Task: estimate the learned potential, on a structure that it relaxed and DFT didn't result for the (210) facet of Ga1 Ir1 La1 (Pnma).
Answer: ΔE_ads of C* (MLFF energy, MLFF-optimised geometry) 2.30 eV, ΔE_ads of O* (MLFF energy, MLFF-optimised geometry) -0.97 eV and ΔE_ads(C*) − ΔE_ads(O*) (MLFF energies, MLFF-optimised structures) 3.27 eV

Q: What does PET-MAD, on a structure that it relaxed and DFT didn't give for the (11-22) surface of GdPt2Sn (P63/mmc)?
A: The ΔE_ads of C* (MLFF energy, MLFF-optimised geometry) is 2.57 eV, the adsorption energy E_ads of CH3 (structure optimized and energy computed with a machine-learning interatomic potential) is -0.42 eV and the difference in adsorption energies (C minus CH3) from geometry optimisation with a machine-learned force field is 2.99 eV.

Q: What does learned potential, on a structure that it relaxed and DFT didn't give for the (001) facet of γ′-Cu3Al?
A: The ΔE_ads of C* (MLFF energy, MLFF-optimised geometry) is 4.02 eV, the adsorption energy E_ads of CO (structure optimized and energy computed with a machine-learning interatomic potential) is -0.56 eV and the difference in adsorption energies (C minus CO) from geometry optimisation with a machine-learned force field is 4.58 eV.

Task: estimate the PET-MAD, on a structure that it relaxed and DFT didn't result for the (100) surface of pyrite-type PtP2 (Pa-3).
Answer: ΔE_ads of C* (MLFF energy, MLFF-optimised geometry) 2.94 eV, adsorption energy E_ads of CH3 (structure optimized and energy computed with a machine-learning interatomic potential) -0.75 eV and difference in adsorption energies (C minus CH3) from geometry optimisation with a machine-learned force field 3.70 eV

Q: What does learned potential, on a structure that it relaxed and DFT didn't give for the (100) surface of LaIrZnAs2 (P4/nmm)?
A: The ΔE_ads of C* (MLFF energy, MLFF-optimised geometry) is 3.15 eV.

Q: What does learned potential, on a structure that it relaxed and DFT didn't give for the (010) surface of MoFeP (Pnma)?
A: The ΔE_ads of C* (MLFF energy, MLFF-optimised geometry) is 1.22 eV, the ΔE_ads of O* (MLFF energy, MLFF-optimised geometry) is -1.58 eV and the ΔE_ads(C*) − ΔE_ads(O*) (MLFF energies, MLFF-optimised structures) is 2.79 eV.

Q: What does learned potential, on a structure that it relaxed and DFT didn't give for the (010) facet of Au2 Pd1 Sm1 (Pmn21)?
A: The ΔE_ads of C* (MLFF energy, MLFF-optimised geometry) is 4.49 eV, the adsorption energy E_ads of CH3 (structure optimized and energy computed with a machine-learning interatomic potential) is 1.01 eV and the difference in adsorption energies (C minus CH3) from geometry optimisation with a machine-learned force field is 3.48 eV.

Task: estimate the learned potential, on a structure that it relaxed and DFT didn't result for the (10-10) facet of Ga3 Gd1 Pd2 (P6/mmm).
Answer: ΔE_ads of C* (MLFF energy, MLFF-optimised geometry) 2.40 eV, adsorption energy E_ads of CH3 (structure optimized and energy computed with a machine-learning interatomic potential) 0.35 eV and difference in adsorption energies (C minus CH3) from geometry optimisation with a machine-learned force field 2.06 eV